According to r2SCAN, Sr2InGeS5 (Cmc21) has a C44 of 22.6 GPa, a C55 of 31.7 GPa and a C66 of 33.0 GPa.

At the r2SCAN+rVV10 level, intermetallic BaBi2 (P21/m) shows a C44 of 20.3 GPa, a C55 of 18.5 GPa, a C66 of 27.4 GPa, a C15 of -3.0 GPa, a C25 of -0.6 GPa and a C35 of 0.6 GPa.